Computed values

rVV10 gives Ne (space group Fm-3m) (pressure: 4 GPa) (remark: doubtful: two programs disagree under rVV10) a V/N of 13.1 Å³ per atom.